Calculations on a Ta dopant on a vanadium site in AlV2C MAX phase (space group P6_3/mmc) (1 in every 16 substituted) with MACE-MPA-0 (machine-learned potential) yield an energy of substitution of 0.10 eV.
With N12, we obtain for a S dopant on a N site (site 2 of 4) in Zr5Hf3N8 (space group P-1) (1 in every 16 substituted) (remark: doubtful: it includes the strain energy of another functional's geometry) an energy of substitution of 2.36 eV.
Calculations on an As dopant on a Ge site (8-fold site) in SnNi2Y4Ge4 (space group P-1) (1 in every 12 substituted) with HSE06 hybrid DFT yield an energy of substitution of -0.49 eV.
Calculations on a Sn dopant on an Al site (site 1 of 3) in Al3GaN2As2 (space group Pm) (1 in every 12 substituted) with DFT-LDA (remark: doubtful: it includes the strain energy of another functional's geometry) yield an energy of substitution of 2.00 eV.
Calculations on a Mn dopant on a Mo site in Pt3Mo (space group P4/mmm) (1 in every 9 substituted) with vdW-DF-C09 (remark: doubtful: it includes the strain energy of another functional's geometry) yield an energy of substitution of 0.47 eV.
With PET-OMat-S (machine-learned potential), we obtain for a Te dopant on a P site (site 2 of 3) in SrP2 (space group P2_1/c) (1 in every 24 substituted) an energy of substitution of 0.57 eV.
With DFT-LDA, we obtain for a Hg dopant on an Al site in SnAlAgSe4 (space group Imma) (1 in every 4 substituted) (remark: doubtful: it includes the strain energy of another functional's geometry) an energy of substitution of 2.34 eV.
With HSE06 hybrid DFT, we obtain for a Se dopant on an I site (site 2 of 2) in Na5BrI4 (space group I4/mmm) (1 in every 12 substituted) an energy of substitution of 2.28 eV.
With DFT (PBEsol), we obtain for a Sc dopant on a vanadium site in pyrochlore V2Y2O7 (1 in every 8 substituted) an energy of substitution of -2.77 eV.
With r2SCAN-L, we obtain for an Ag dopant on a Pd site (site 2 of 2) in PdCa2 (space group P31m) (1 in every 9 substituted) (remark: doubtful: it includes the strain energy of another functional's geometry) an energy of substitution of 0.86 eV.
With HSE06 hybrid DFT, we obtain for a Hg dopant on a Zn site in Sn2Zn2Ba3 (space group C2/m) (1 in every 8 substituted) an energy of substitution of -0.60 eV.
Calculations on a Nb dopant on a vanadium site (site 1 of 4) in Mo3V8Ti (space group P3m1) (1 in every 24 substituted) with BEEF-vdW (remark: doubtful: it includes the strain energy of another functional's geometry) yield an energy of substitution of 0.59 eV.
Calculations on a Ge dopant on a Ga site in GaBP2 (space group Pmc2_1) (1 in every 8 substituted) with r2SCAN meta-GGA yield an energy of substitution of 1.67 eV.
Calculations on a Pb dopant on a Sn site in SnAu2Mg4 (space group R-3m) (1 in every 4 substituted) with r2SCAN+SOC yield an energy of substitution of 0.12 eV.
With PET-OMat-S (machine-learned potential), we obtain for a Cu dopant on a Zn site in In2ZnS2Se2 (space group P1) (1 in every 5 substituted) an energy of substitution of 1.54 eV.
With N12, we obtain for an Al dopant on a Co site in CsCl-type CoSi (1 in every 16 substituted) (remark: doubtful) an energy of substitution of 2.21 eV.
Calculations on Fe substituting for Pt in K3PtH5 (space group P4/mbm) (1 in 4) with MACE-MPA-0 (machine-learned potential) yield an energy of substitution of 3.08 eV.
Calculations on an Au dopant on a Ta site in TaLaBa2O6 (space group R-3) (1 in every 4 substituted) with SevenNet-l3i5 (machine-learned potential) yield an energy of substitution of 10.81 eV.
With OFR2, we obtain for Na substituting for Cu in Cu3N (space group Pm-3m) (1 in 24) (remark: doubtful: it includes the strain energy of another functional's geometry) an energy of substitution of -0.19 eV.
With DFT (PBEsol), we obtain for a Pd dopant on a Ru site in L21 AlRu2Nb (1 in every 16 substituted) an energy of substitution of 0.84 eV.
Calculations on an Ag dopant on an Al site in chalcopyrite AlCuSe2 (1 in every 8 substituted) with HSE06 hybrid DFT (remark: doubtful: it includes the strain energy of another functional's geometry) yield an energy of substitution of 3.44 eV.
With SOGGA11, we obtain for a Co dopant on a C site in monoclinic Ag2CO3 (1 in every 6 substituted) (remark: doubtful: it includes the strain energy of another functional's geometry) an energy of substitution of 3.09 eV.
Calculations on a Zn dopant on a Mg site in Pd2PtY3Mg3 (space group P31m) (1 in every 9 substituted) with SevenNet-l3i5 (machine-learned potential) yield an energy of substitution of -0.05 eV.
With r2SCAN meta-GGA, we obtain for a Hf dopant on a Mo site (next to 4 Mo and 12 Ru) in Ru7Mo3Ti3 (space group R3m) (1 in every 12 substituted) an energy of substitution of -2.13 eV.